First-principles data

When Cd2SeTe (P3m1) is calculated with DFT (r2SCAN), the density is 5.598 g/cm³, the mean distance to the nearest neighbour is 2.705 Å, the lattice constant a is 4.487 Å, the lattice constant c is 7.341 Å and the mean distance from the Cd site to its 4 nearest neighbours is 2.752 Å. We ran DFT (PBEsol) on NaF2 (C2/m, No. 12) and found that its density is 2.638 g/cm³, its mean distance to the nearest neighbour is 2.004 Å, its lattice constant a is 5.979 Å, its lattice constant b is 4.290 Å, its lattice constant c is 5.989 Å and its β of the conventional cell is 91.21 °. When Lu2CrO6 (I-42m, No. 121) is calculated with hybrid DFT (HSE06), the density is 7.110 g/cm³, the mean distance to the nearest neighbour is 1.892 Å, the lattice constant a is 3.998 Å, the lattice constant c is 14.55 Å and the mean distance from the Cr site to its 4 nearest neighbours is 1.621 Å. We ran DFT (PBEsol) on Au4BC (P4/mmm, No. 123) and found that its density is 15.32 g/cm³, its mean distance to the nearest neighbour is 2.416 Å, its lattice constant a is 3.959 Å, its lattice constant c is 5.608 Å and its mean distance from the Au site to its 4 nearest neighbours is 2.426 Å. We ran DFT (r2SCAN) on TiTaWAl (F-43m) and found that its density is 11.14 g/cm³, its mean distance to the nearest neighbour is 2.771 Å, its lattice constant a is 6.400 Å and its mean distance from the W site to its 8 nearest neighbours is 2.771 Å. We ran DFT (r2SCAN) on GaAlPN (P3m1, No. 156) and found that its density is 3.795 g/cm³, its mean distance to the nearest neighbour is 2.034 Å, its lattice constant a is 3.513 Å, its lattice constant c is 5.803 Å and its mean distance from the N site to its 4 nearest neighbours is 2.052 Å. When SbTe (I4/mmm, No. 139) is calculated with DFT (PBEsol), the density is 6.782 g/cm³, the mean distance to the nearest neighbour is 3.018 Å, the lattice constant a is 6.236 Å, the lattice constant c is 6.279 Å and the mean distance from the Sb site to its first shell of neighbours is 2.916 Å. We ran DFT (r2SCAN) on TaCu5 (Cmmm, No. 65) and found that its density is 10.85 g/cm³, its mean distance to the nearest neighbour is 2.508 Å, its lattice constant a is 3.947 Å, its lattice constant b is 11.06 Å, its lattice constant c is 3.495 Å and its mean distance from the Cu site to its 12 nearest neighbours is 2.622 Å.